With rev-vdW-DF2, we obtain for the band of the bend of CH bonded to two C and Mg (mixed with the C-C stretch of CH bonded to two C and Mg; the 2nd highest in wavenumber of 4 such; 2 modes per cell) at the reacting site after the step O-SiMe3* + MgCp2 → O-Mg(C5H5)* + Si(C5H5)Me3 (earlier: SiMe3(NMe2) binds at O-H and loses NMe2 as HNMe2) on (101) surface of α-cristobalite SiO$_{2}$ with 4.9 Q³ silanols/nm² (1.6 nm² surface cell) (remark: such values missed their lab check in r2SCAN+rVV10; the product may have lower forms) a harmonic vibrational frequency (intensity-weighted average) of 996 1/cm.